Calculations on Ta2VO6 (#12) with r2SCAN+U (remark: without LO-TO splitting) yield a highest Γ-point phonon frequency of 846 cm⁻¹.
Calculations on BaAl(BO3)F2 (BABF) (#190) (at 300 K) with r2SCAN yield a frequency at 50% cumulative lattice thermal conductivity for 100 nm grains of 80 cm⁻¹ and a frequency at 90% cumulative lattice thermal conductivity for 100 nm grains of 405 cm⁻¹.
With HSE06+SOC, we obtain for p-type conduction in normal spinel magnesium orthotitanate a Seebeck coefficient at 900 K and a carrier concentration of 1e+18 cm⁻³ of 923 μV K⁻¹, a Seebeck coefficient at 900 K and a carrier concentration of 1e+19 cm⁻³ of 725 μV K⁻¹, a Seebeck coefficient at 900 K and a carrier concentration of 1e+20 cm⁻³ of 527 μV K⁻¹ and a Seebeck coefficient at 900 K and a carrier concentration of 1e+21 cm⁻³ of 329 μV K⁻¹.
Calculations on electrons in the conduction band of LaMoN3 (#161) with r2SCAN+SOC (remark: The undoped crystal's own electrons and holes change the coefficient by 10 μV/K or more up to 10¹⁸ per cm³ at 900 K, and the second set's often at heavier doping and lower temperature too. Those values hang on the gap, and on giving electrons and holes the same relaxation time. r2SCAN usually makes a gap too narrow. HSE06 gives these bands a gap of 1.91 eV) yield a (PF/τ)_max (300 K) of 27 ×10¹⁰ W/(m K² s), a (PF/τ)_max (600 K) of 68 ×10¹⁰ W/(m K² s) and a (PF/τ)_max (900 K) of 96 ×10¹⁰ W/(m K² s).